HSE06 ΔSCF on r2SCAN+rVV10 geometries run on bare Si(100), with buckled dimers (p(2×2)), surface Si atom (bonded to 3 Si, and to I of the adsorbate; 0.3 Å below the adsorbate-free surface's top heavy atom) beside reacted HI (split into I (on Si) and H (on Si)), coverage 0.85 per nm² (remark: its lab check passed, but had no case like this; other products may be lower) finished: core-level Si 2p3/2 binding energy (from the vacuum level of the adsorbate-free surface, calibrated to one measured line) = 104.89 eV, core-level Si 2p3/2 binding-energy shift (relative to the substrate's own line) = 0.60 eV
PBEsol ΔSCF on r2SCAN+rVV10 geometries run on amorphous SiO2 with a surface OH density of 4.1 nm⁻², Si atom (in a molecule with no bond to the surface; bonded to 3 C and Cl) of intact adsorbed SiMe3Cl, coverage 0.69 × 10¹⁴ cm⁻² (remark: its lab check passed, but had no case like this; one small patch, and a learned potential made the glass; the surface is metastable, as it has a lower form) finished: core-level Si 2p3/2 binding energy (from the vacuum level of the adsorbate-free surface, calibrated to one measured line) = 106.70 eV, core-level Si 2p3/2 binding-energy shift (relative to the substrate's own line) = -1.89 eV